Simulation summary

Q: What does HSE06 give for a random alloy of CuAl0.893B0.107Se2 (I-42d)?
A: The computed Eg bowing factor is 0.79 eV.

Q: What does r2SCAN with HSE06 band edges give for S(F) in Ag1 Ba1 F1 S1 (P4/nmm) (in the growth regime where the defect forms most readily)?
A: The E_f(q = 0, EF = E_VBM) is 2.31 eV.